{"formula": "Li2ScZrN3", "sg": "R3m", "xc": "r²SCAN, of the electrons alone, at long wavelengths", "refractive index": 2.722, "birefringence": 0.452}
{"formula": "PbICl", "sg": "Pnma, #62", "xc": "HSE06", "calculated least direct gap [eV]": 3.59}
{"formula": "Na3TaO4", "sg": "P2/c, #13", "xc": "r2SCAN", "bulk modulus [GPa]": 79}
{"formula": "ZrSiSe", "sg": "P4/nmm", "xc": "PBEsol", "magnetic moment [μB/atom]": 0.00}
{"formula": "KMo3Se3", "sg": "P63/m, #176", "xc": "r²SCAN+rVV10", "magnetic moment [μB/atom]": 0.00}
{"formula": "InF3", "sg": "R-3c, #167", "xc": "HSE06", "calculated least direct gap [eV]": 6.47, "observed": "band gap 8.2 eV"}
{"formula": "ThIrSi", "sg": "P63/mmc, #194", "xc": "isotropic Eliashberg theory in PBEsol", "superconducting temperature by isotropic Eliashberg theory [K]": 9.7, "observed": "ThIrSi (tetragonal, I41md): superconducting temperature 6.5 K"}
{"formula": "Rb2K2I", "sg": "P-3m1, #164", "xc": "r²SCAN+rVV10", "magnetic moment [μB/atom]": 0.00}